HSE06 predicts that Pt4Ni5 (I4/mmm) (remark: doubtful: it includes the strain energy of another functional's geometry) has an E_f of -0.24 eV per atom.